DFT results

NaCu4S2O2 (space group P3m1) / WC (remark: doubtful: it includes the strain energy of another functional's geometry) / excess enthalpy over a mechanical mixture of P-3m1 NaCu<sub>4</sub>S<sub>4</sub> and P-3m1 NaCu<sub>4</sub>O<sub>4</sub> 66.99 meV/atom